First-principles data

Neutral V(Cu) in Sc₅TiCu₆ (Immm, orthorhombic) (8l Wyckoff site, x = 0, y = 0.27, z = 0.16, copper-rich) was studied in r²SCAN, where its defect formation energy (no ionic relaxation) equals 1.33 eV and its change in total magnetic moment equals 0.0 μ_B. Within HSE06, the (Al(Ga)–As(N)) defect complex in wurtzite gallium nitride (P6₃mc, hexagonal) (remark: another spin is within 0.1 eV) is found to have a spin magnetic moment in the +2 charge state of 0 μ_B. Within r²SCAN+rVV10, the (100) facet of CuGa₂AsTe₂ (I-4m2, tetragonal) (terminated by CuGa₂AsTe₂ over CuGa₂AsTe₂, from the bulk band edges) is found to have a CBM depth below vacuum of 4.18 eV. The (010) facet of Ge₄TeSe₃ (Pmn2₁, orthorhombic) (terminated by 2 Ge over 2 Se, from the bulk band edges) was studied in HSE06, where its E_vac − E_VBM equals 4.56 eV. Within HSE06, the (Al(Si)–V(Si)) defect complex in c-silicon (remark: the host may rearrange around v_Si(-2)) is found to have a binding energy of the complex for n-type limit, EF = Ec (positive = bound) of 0.92 eV. Within r²SCAN, the (133) facet of Ca₄ZrN₄ (P-1, triclinic) (terminated by Ca₄ZrN₄ over Ca₄ZrN₄) is found to have an energy of occupied surface states above the valence band maximum of 0.35 eV, an onset of empty surface states below the bulk CB edge of 1.12 eV and a scalar surface stress ½ Tr f (positive if tensile) of -0.3 N/m. The (20-1) facet of Sc₂NiGeSi (C2/m, monoclinic) (terminated by Sc over Si) was studied in r²SCAN, where its Δz of surface Sc (positive away from the slab center) equals -0.19 Å. Within r²SCAN with HSE06 band edges, V(Mg) in normal spinel magnesium orthotitanate (at the allowed chemical potentials that minimize its formation energy) is found to have a formation energy with the Fermi level at midgap of 1.66 eV. The (100) facet of Ni₂GaO₄ (Fd-3m, cubic) (terminated by half a plane of Ga over Ni₂O₄) was studied in r²SCAN, where its μ_loc (topmost Ni atoms) equals 1.08 μ_B. Within r²SCAN+rVV10, the (110) facet of Cs₂PdBi₂ (Cmcm, orthorhombic) (terminated by Cs over Bi and Cs) is found to have a surface energy of 0.25 J/m2. Within r²SCAN+rVV10, a random alloy of MgTe0.896Se0.104 (P63mc) is found to have an average Mg–Te nearest-neighbor distance of 2.79 Å and an average Mg–Se nearest-neighbor distance of 2.61 Å. Within DD-RSH-CAM, V(O) in tungsten oxytetrafluoride (I4, tetragonal) (remark: further charges may be stable) is found to have a (+1/+2) charge transition level above the VBM of 5.00 eV, a (+1/+2) charge transition level below the CBM of 4.04 eV, a (0/+1) charge transition level above the VBM of 7.92 eV and a donor ionization energy (0/+1) of 1.12 eV. Within r²SCAN, the (01-18) facet of Sr₄AgF₁₀ (R-3m, rhombohedral) (terminated by F over F and Sr and, on the other side, terminated by F over Sr) is found to have a mean surface energy γ of 0.45 J/m2 and an isotropic part of the mean tensile surface stress of 1.1 N/m. Within HSE06, the (Si(Zr)–V(Zr)) defect complex in m-zirconia is found to have a metastable (−2/−1) charge transition level above the VBM of 1.87 eV, a metastable (−2/−1) charge transition level below the CBM of 3.34 eV, a metastable (−3/−2) charge transition level above the VBM of 1.48 eV and a metastable (−3/−2) charge transition level below the CBM of 3.73 eV. A dilute Cu solute in epsilon-AuSn₂ was studied in r²SCAN (remark: it replaces Au), where its solution enthalpy at the solid solubility limit equals 0.44 eV and its volume change ΔV equals -7.5 Å³ per solute atom. Within r²SCAN with HSE06 band edges, Si(Al) in InAlN₂ (Pmc2₁, orthorhombic) (reservoirs: phases into which the host would decompose) (remark: further charges may be stable) is found to have a formation energy with the Fermi level at midgap of -0.68 eV. N(O) in bismuth arsenate (P2₁/c, monoclinic) (crystallographic site 4e, x/a = 0.36, y/b = 0.6, z/c = 0.03) was studied in r²SCAN with HSE06 band edges, where its ZPL energy for electron capture by the 0 charge state equals 3.24 eV, its reorganization energy for electron capture by the q = 0 defect equals 1.34 eV, its avg. phonon energy (e⁻ capture at q = 0) equals 48 meV, its lower limit of the Huang-Rhys parameter for electron capture at q = 0 equals 28.1, its classical activation energy for non-radiative electron capture by a centre of charge 0 equals 0.68 eV and its peak photon energy emitted if electron capture by the 0 charge state is radiative equals 1.91 eV. The (10-2) facet of C₄H₄N₄O₂Zn (P2₁/c, monoclinic) (terminated by H over O) was studied in r²SCAN+rVV10, where its Δz of surface H (positive away from the slab center) equals -0.06 Å. The (11-1) surface of LuCu2O4 (C2/c) (ending in O over LuO, from the bulk band edges) was studied in HSE06, where its CBM depth below vacuum equals 4.68 eV. S(Sb) in monoclinic sodium antimony disulfide was studied in HSE06 (remark: further charges may be stable), where its (−1/+1) charge transition level above the VBM equals 0.24 eV and its (−1/+1) charge transition level below the CBM equals 1.33 eV. Within r²SCAN with HSE06 band edges, La(Ca) in orthorhombic CaGe₂O₅ is found to have a (0/+1) charge transition level above the VBM of 4.83 eV and a donor ionization energy (0/+1) of 0.04 eV. The (311) surface of PrNi4Cd (F-43m) (ending in half a plane of Ni over Pr) was studied in r²SCAN, where its WF equals 3.38 eV. Within r²SCAN, the (010) facet of CoGeTe (Pbca, orthorhombic) (terminated by Ge over Co, from the bulk band edges) is found to have a CBM depth below vacuum of 4.70 eV. Within r²SCAN, the (100) facet of Mg₃SbN (Pm-3m, cubic) (terminated by half a plane of MgSb over Mg₂N) is found to have a surface energy of 1.23 J/m2.